DFT results

HfNbPtS6 (P3m1), +2% uniaxial strain along [11-20], other dimensions held by HSE06+D3(BJ) => calculated energy gap 0.00 eV